A primary knock-on aluminum atom in AlSb (aluminum antimonide) in F-43m, #216 (PKA bonded to 4 Sb, 144-atom supercell, T = 0 K, recoil about 3° off [-1-1-1] and 68° from the direction to a bonded neighbor, impact parameter 2.3 Å with the Sb atom 4.6 Å ahead) was studied in r2SCAN molecular dynamics, where its maximum kinetic energy of any atom other than the PKA at a recoil energy of 14.3 eV equals 3.4 eV, its maximum kinetic energy of any atom other than the PKA at a recoil energy of 17.2 eV equals 5.0 eV, its maximum kinetic energy of any atom other than the PKA at a recoil energy of 20.6 eV equals 6.9 eV, its maximum kinetic energy of any atom other than the PKA at a recoil energy of 22.6 eV equals 8.1 eV and its maximum kinetic energy of any atom other than the PKA at a recoil energy of 24.8 eV equals 9.4 eV.
A primary knock-on fluorine atom in AlF3 (aluminum trifluoride) (α-AlF3, 2 Al neighbours, 176-atom supercell at 0 K, PKA ≈3° off a bond axis pointing away from that neighbour, 29° from the closest bond direction, 57° from c, impact parameter 0.8 Å with the F atom 5.0 Å ahead) was studied in r2SCAN molecular dynamics, where its maximum kinetic energy of any atom other than the PKA at a recoil energy of 35.7 eV equals 8.9 eV, its maximum kinetic energy of any atom other than the PKA at a recoil energy of 39.1 eV equals 9.5 eV and its maximum kinetic energy of any atom other than the PKA at a recoil energy of 42.8 eV equals 10.1 eV.